formula; symmetry; system; method; remark; result; observed
C2SiW; P3m1; neutral vacant C site (next to 1 Si and 3 W), calculated in a cell of 36 atoms; PBEsol; -; "average outward movement of the atoms coordinating the defect site 0.049 Å; maximum atomic displacement in the host lattice 0.500 Å"; -
SnPbSi6; R3m; neutral Si-on-Sn antisite, 32-atom cell, from the pure elements; r²SCAN; doubtful: it includes the strain energy of another functional's geometry; formation energy -0.2 eV; -
(110) B4CoMn surface; Pmm2; film 9.4 angstroms in thickness; RPBE; -; electronic density of states near the Fermi level (within about 0.2 eV) 0.381 states/eV per atom; -
(110) GeMoSi surface; I4mm; film 11.4 angstroms in thickness; LDA; -; "⟨dNN⟩ 2.554 Å; slab thickness between the outermost nuclei 9.340 Å; shortest nearest-neighbor distance 2.485 Å"; -
α-Ga2O3; R-3c; -; LDA; doubtful: it includes the strain energy of another functional's geometry; E_f -2.2 eV/atom; Ga2O3 (β, C2/m): formation enthalpy -2.258 eV/atom (298 K)
ordered Sb2S1.5Te1.5; Cm; isolated sheet, 1-layer-thick film; LDA; -; ionization potential 5.3 eV; -
(11-20) As3GaIn2 surface; P3m1; film 8.4 angstroms in thickness; r²SCAN; -; ionization potential 5.2 eV; -
Na3OS2; P3; -; PBEsol; -; "ε∞ (isotropic average) 3.719; orientationally averaged refractive index in the long-wavelength limit 1.928"; -